We ran r2SCAN molecular dynamics on one impact of a neutral 50 eV Ar atom on Cl/Si$_{0.5}$Ge$_{0.5}$(100)-(2×1) at a coverage of 1 Cl per dimer atom (incident at 55° from the normal, on a line that passes 1.64 Å from Cl 2.0 Å above the top and 1.44 Å from Cl 1.9 Å above the top, slab at 0 K, depths below the host's highest atom, negative above it) (remark: one trajectory, not a mean) and found that its lattice kinetic energy of the slab at time 0.8 fs is 0.00 eV, its lattice kinetic energy of the slab at time 5 fs is 0.00 eV, its lattice kinetic energy of the slab at time 9.2 fs is 0.00 eV, its lattice kinetic energy of the slab at time 13.4 fs is 0.05 eV, its lattice kinetic energy of the slab at time 17.8 fs is 0.52 eV and its lattice kinetic energy of the slab at time 22.3 fs is 1.91 eV.